amorphous oxide of Ga and Zn in the atomic ratio 5:1, Ga atom (bonded to 4 O at 1.82 to 1.90 Å) (the lower in coupling of 2 such), defect-free, quenched sample 5 by r2SCAN (remark: such values missed their lab check; a learned potential made the glass) → ⁷¹Ga quadrupolar coupling constant C_Q -12.2 MHz, EFG tensor asymmetry 0.38
amorphous oxide of Ga and Zn in the atomic ratio 1:1, Ga atom (bonded to 4 O; 3.04 Å from the defect) at interstitial H (charge -1; as a hydroxyl; nearest metals Zn at 2.4 Å, Zn at 2.5 Å, Ga at 2.6 Å, Zn at 2.7 Å and Ga at 2.9 Å) by r2SCAN (remark: such values missed their lab check; a learned potential made the glass; metals trap two of the electrons) → ⁷¹Ga quadrupolar coupling constant C_Q 16.5 MHz, EFG tensor asymmetry 0.89
amorphous In-Ga oxide (In:Ga = 1:5), Ga atom (bonded to 4 O at 1.81 to 1.87 Å), defect-free, quenched sample 4 by r2SCAN (remark: such values missed their lab check; a learned potential made the glass) → ⁷¹Ga quadrupolar coupling constant C_Q 10.1 MHz, EFG tensor asymmetry 0.80
amorphous oxide with a metal composition of In:Ga:Zn = 1:4:1, Ga atom (neighbours O at 1.93, 1.98, 2.00, 2.08 and 2.18 Å; H at 1.63 Å; nearest metal In at 3.12 Å; 1.63 Å from the defect) at interstitial H (charge -1; as H on metal; nearest metals Ga at 1.6 Å, Ga at 1.6 Å, Ga at 2.5 Å, Ga at 3.1 Å and Ga at 3.3 Å) by LAK on r²SCAN geometries (remark: such values missed their lab check; a learned potential made the glass; usually not the lowest form at this charge; includes a lasting rearrangement of the glass) → ⁷¹Ga quadrupolar coupling constant C_Q -17.9 MHz, EFG tensor asymmetry 0.62
amorphous oxide of Ga and Zn in the atomic ratio 2:1, Ga atom (bonded to 4 O at 1.84 to 1.90 Å), defect-free, quenched sample 8 by HSE06 on r²SCAN geometries (remark: such values missed their lab check; a learned potential made the glass) → ⁷¹Ga quadrupolar coupling constant C_Q 20.0 MHz
Ga2O3 in the amorphous state, Ga atom (bonded to 5 O; 3.39 Å from the defect) at interstitial H (charge -1; as H on metal; nearest metals Ga at 1.5 Å, Ga at 2.6 Å, Ga at 2.6 Å, Ga at 2.7 Å and Ga at 3.4 Å) by r2SCAN (remark: such values missed their lab check; a learned potential made the glass; usually not the lowest form at this charge) → ⁷¹Ga quadrupolar coupling constant C_Q -27.1 MHz, EFG tensor asymmetry 0.24
amorphous oxide with a metal composition of In:Ga:Zn = 1:1:4, Ga atom (bonded to 4 O; 3.56 Å from the defect) at interstitial H (charge -1; as H on metal; nearest metals Zn at 1.6 Å, Zn at 1.8 Å, Zn at 2.7 Å, Zn at 3.0 Å and Ga at 3.1 Å) by HSE06 on r²SCAN geometries (remark: such values missed their lab check; a learned potential made the glass; usually not the lowest form at this charge) → ⁷¹Ga quadrupolar coupling constant C_Q -12.4 MHz
amorphous oxide with a metal composition of In:Ga:Zn = 1:2:1, Ga atom (bonded to 4 O at 1.82 to 1.85 Å) (the lower in coupling of 2 such), defect-free, quenched sample 6 by HSE06 on r²SCAN geometries (remark: such values missed their lab check; a learned potential made the glass) → ⁷¹Ga quadrupolar coupling constant C_Q 11.3 MHz
amorphous oxide with a metal composition of In:Ga:Zn = 1:3:2, Ga atom (bonded to 4 O; 2.88 Å from the defect) at an O vacancy with one H 2.5 Å away (charge -1; as H on metal; the missing O was bonded to 2 In, 1 Ga and 1 Zn; the metals nearest to the vacant site are In at 1.8 Å, In at 1.9 Å, Ga at 2.3 Å, Zn at 2.5 Å and Zn at 3.7 Å) by r2SCAN (remark: such values missed their lab check; a learned potential made the glass; metals trap two of the electrons, and in HSE06 such forms are almost never as stable as charge +1) → ⁷¹Ga quadrupolar coupling constant C_Q 11.1 MHz, EFG tensor asymmetry 0.28
amorphous oxide of Ga and Zn in the atomic ratio 1:2, Ga atom (neighbours O at 1.83, 1.84 and 1.87 Å; H at 1.62 Å; nearest metal Zn at 2.78 Å; 1.62 Å from the defect) at an O vacancy with one H 2.1 Å away (charge +1; as H on metal; the missing O was bonded to 3 Ga; the metals nearest to the vacant site are Ga at 1.9 Å, Ga at 2.2 Å, Ga at 2.4 Å, Zn at 2.6 Å and Zn at 2.7 Å) by r2SCAN (remark: such values missed their lab check; a learned potential made the glass; the sign means little, as η is near 1) → ⁷¹Ga quadrupolar coupling constant C_Q 9.8 MHz, EFG tensor asymmetry 0.86
amorphous oxide of In and Ga in the atomic ratio 2:1, Ga atom (bonded to 4 O; 3.91 Å from the defect) at interstitial H (charge -1; as H on metal; nearest metals In at 1.8 Å, In at 2.0 Å, In at 2.1 Å, Ga at 3.2 Å and In at 3.5 Å) by LAK on r²SCAN geometries (remark: such values missed their lab check; a learned potential made the glass; usually not the lowest form at this charge) → ⁷¹Ga quadrupolar coupling constant C_Q 24.2 MHz
amorphous oxide with a metal composition of In:Ga:Zn = 2:3:1, Ga atom (bonded to 4 O at 1.82 to 1.88 Å) (the higher in coupling of 2 such), defect-free, quenched sample 8 by HSE06 on r²SCAN geometries (remark: such values missed their lab check; a learned potential made the glass) → ⁷¹Ga quadrupolar coupling constant C_Q 15.3 MHz
amorphous oxide with a metal composition of In:Ga:Zn = 3:2:1, Ga atom (bonded to 4 O at 1.82 to 1.90 Å), defect-free, quenched sample 3 by HSE06 on r²SCAN geometries (remark: such values missed their lab check; a learned potential made the glass) → ⁷¹Ga quadrupolar coupling constant C_Q -21.4 MHz
amorphous In-Ga oxide (In:Ga = 1:1), Ga atom (bonded to 4 O at 1.80 to 1.85 Å), defect-free, quenched sample 6 by HSE06 on r²SCAN geometries (remark: such values missed their lab check; a learned potential made the glass; the sign means little, as η is near 1) → ⁷¹Ga quadrupolar coupling constant C_Q 10.6 MHz